{"formula": "hexagonal ZrRuAs", "sg": "P-62m", "case": "structure optimized with r2SCAN", "xc": "DFT-PBEsol", "average carrier speed at the Fermi level [×10⁵ m/s]": 2.56}
{"formula": "α-cristobalite SiO2(101) with 4.9 Q³ silanols/nm²", "case": "Si atom (in C3H9OSi; bonded to O and 2 C, and to O of the surface) of the adsorbed product of the step O-SiMe3* + H2O2 → O-SiMe2(OMe)* + H2O (earlier: SiMe3(NMe2) binds at O-H and loses NMe2 as HNMe2), adsorbed at an areal density of 0.61/nm²", "xc": "HSE06 ΔSCF on r2SCAN+rVV10 geometries", "remark": "not checked against measurements; the product may have lower forms", "Si 2p3/2 core-electron binding energy shift (ΔCEBE) from Si attached to N and 3 C in an isolated Me3SiNMe2 molecule [eV]": 1.49}
{"formula": "5-atom Al cluster on bare β-Mo2N(001)", "case": "adsorbed without reacting with the surface", "xc": "r2SCAN+rVV10", "remark": "this method missed its lab check; the slab's magnetism may be an artefact", "energy of the heaped or upright form less the flat-lying form [eV]": 1.00}
{"formula": "amorphous In-Ga-Zn oxide (In:Ga:Zn = 1:1:2)", "case": "Ga atom (bonded to 4 O; 2.42 Å from the defect) at interstitial H (charge +1; as a hydroxyl; nearest metals Zn at 2.3 Å, Ga at 2.4 Å, Ga at 2.7 Å, Zn at 2.9 Å and Zn at 3.1 Å)", "xc": "LAK on r2SCAN geometries", "remark": "such values missed their lab check; a learned potential made the glass; includes a lasting rearrangement of the glass", "⁷¹Ga quadrupole coupling constant (C_Q) [MHz]": 17.8}
{"formula": "diffusion of the Al vacancy along the Σ3 (112)[1-10] symmetric tilt grain boundary in CsCl-type RuAl", "xc": "DFT (r2SCAN)", "remark": "not checked against measurements; not relaxed in its magnetic state", "diffusion barrier along [11-1] [eV]": 3.32, "lowest-direction migration energy relative to bulk [eV]": 0.42, "migration barrier in the easiest direction minus the bulk's, plus the segregation energy [eV]": -0.76}
{"formula": "low-density a-InGaZnO4 (ρ = 5.24 g/cm³)", "case": "In atom (bonded to 6 O at 2.09 to 2.28 Å), defect-free, melt-quenched sample 6", "xc": "r2SCAN with semicore states", "remark": "such values missed their lab check, which had only other elements; a learned potential made the glass", "¹¹⁵In nuclear quadrupole coupling constant (C_Q) [MHz]": -214}
{"formula": "monoclinic HfO2", "sg": "P21/c", "case": "tungsten substitutional on hafnium (WHf), charge 0, spin 1, about C1 symmetry, nucleus: O with 1 W at 2.14 Å and 3 Hf at 2.16 to 2.24 Å, 2.14 Å from the atom with the most spin", "xc": "DD-PBE0 on HSE06 geometries", "¹⁷O A_iso [MHz]": 0.80, "anisotropic ¹⁷O hyperfine coupling constant b (A∥ = a + 2b) [MHz]": 2.14, "¹⁷O quadrupole coupling constant [MHz]": -1.96, "spin-up minus spin-down electron count in the atom's Voronoi cell [electrons]": 0.063}
{"formula": "Br-substituted β-Ga2O3 (C2/m, Br on O sites, Br/(Br+O) = 2.78 at.%, 1.6×10²¹ cm⁻³)", "case": "periodic array of neutral dopants, site beside 3 Ga (1 of them tetrahedral), at the undoped r2SCAN lattice, no spin-orbit coupling", "xc": "TASK on r2SCAN geometries", "remark": "not checked against measurements; forms that distort the whole host were lower", "Fermi energy referenced to the CBM (RBA, dopant-free host, same electron density) [eV]": 1.279, "rigid-band density of states at the Fermi level of the undoped host at the same electron concentration [per eV per cm³]": 2.4e+21}
{"formula": "H-covered 4H-SiC(0001)", "case": "reaction NH3(g) + H* → NH2* + H2(g) (exchange with a surface group; the two bonds swap partners) at a surface Si atom, 0.98 nm² surface cell", "xc": "HSE06-D3(BJ)//r2SCAN+rVV10", "remark": "not checked against measurements", "E_ads of the unreacted molecule (negative = bound) [eV]": -0.12, "energy of the separated products relative to the separated reactants [eV]": -0.45, "ΔE_rxn from the separated reactants to the adsorbed products, prior to desorption [eV]": -0.51, "E_des of the gaseous product [eV]": 0.06}
{"formula": "cubic Cu", "sg": "Fm-3m", "case": "Cl_Cu–S_Cu defect pair, 108 atoms in the defect-free supercell", "xc": "PBEsol on rescaled r2SCAN geometries", "remark": "not checked against measurements; the two sharing one site, which wasn't tried, may be lower; the interaction reaches far, so further shells and periodic images may matter; only an order of magnitude, with no vibrational entropy", "log₁₀ K_eq for the pairing reaction X + Y ⇌ XY at 100 °C (dilute limit, concentrations normalized per host atom)": 6.6, "log₁₀ K_eq for the pairing reaction X + Y ⇌ XY at 400 °C (dilute limit, concentrations normalized per host atom)": 4.2}
{"formula": "a shorted capacitor of polar (Pca21) Hf0.5Zr0.5O2 (001) between Ti-ended TiC(111) electrodes", "case": "8 cation planes thick, ordered alloy, rock-salt TiC strained to fit the film, abrupt single-domain model, polarization counted from cubic fluorite", "xc": "PBEsol on r2SCAN+rVV10 geometries", "remark": "the same calculation in r2SCAN+rVV10 missed its lab check; includes any change in the interface's bonding", "Φ_n(P away from electrode) − Φ_n(P toward electrode) [eV]": 0.20}
{"formula": "a-Al2O3 slab with 7.2 surface OH per nm²", "case": "reaction benzaldehyde → benzaldehyde* (bound by its C and its O), 1.11 nm² surface unit cell, gas-phase pressure of 10 Pa", "xc": "transition-state theory on ωB97M-V//r2SCAN+rVV10", "remark": "r2SCAN+rVV10 missed its lab check on sticking probabilities; one patch of a glass that a learned potential made; the product can fall back, so it assumes a further step that takes 1 s; the product is barely a minimum; the slab has a lower form; with estimated vibrations", "base-10 logarithm of the per-site net rate in s⁻¹ at 150 °C, assuming no competing reactions": -13.7, "base-10 logarithm of the per-site net rate in s⁻¹ at 250 °C, assuming no competing reactions": -13.9, "base-10 logarithm of the per-site net rate in s⁻¹ at 350 °C, assuming no competing reactions": -14.2, "base-10 logarithm of the per-site net rate in s⁻¹ at 450 °C, assuming no competing reactions": -14.3}
{"formula": "interstitial hydrogen near the interface of SiO2 with Si0.75Ge0.25(110) pseudomorphically strained to Si", "case": "in Si0.75Ge0.25, 0.6 Å from interface 2, bonds to 2 Si in charge state +1, to 1 Si in charge state -1", "xc": "hybrid DFT (HSE06)", "remark": "one site in one model; this method missed its lab check; includes rebonding", "1D configuration coordinate offset ΔQ, charge states +1/-1 [amu^½ Å]": 5.8}
{"formula": "OH-terminated a-MoO3 (4.1 OH/nm²) as a model for molybdenum native oxide", "case": "tetrakis(dimethylamido)hafnium adsorbed on a full inhibitor layer of aniline (bound by aniline + OH* → C6H6N* + H2O; 2.7 per nm²), 1.46 nm² surface unit cell, gas-phase pressure of 10 Pa", "xc": "transition-state theory on r2SCAN+rVV10", "remark": "not checked against measurements; one patch of a glass that a learned potential made; with estimated vibrations", "log10 θ_eq of the intact molecule at 250 °C, neglecting reactions": 0.0}
{"formula": "polar dissociation of an isolated HNO3 molecule to HONO⁺ and O⁻ by electron impact", "case": "parent molecule: nitric acid", "xc": "r2SCAN-D4//ωB97X-D3(BJ)", "remark": "not checked against measurements", "0 K thermochemical threshold energy [eV]": 12.58}
{"formula": "t-phase ZrO2 (space group P42/nmc) with 6.25 cation% La and 6.25 cation% Nb", "case": "Zr28La2Nb2O64 SQS supercell, one configuration, matched to the polar phase's (001) plane at -2% biaxial strain, own lowest-energy orientation", "xc": "r2SCAN+rVV10", "average QTAIM atomic charge of La [e]": 2.15, "average QTAIM atomic charge of Zr [e]": 2.69, "average QTAIM atomic charge of Nb [e]": 2.83, "average QTAIM atomic charge of O [e]": -1.33}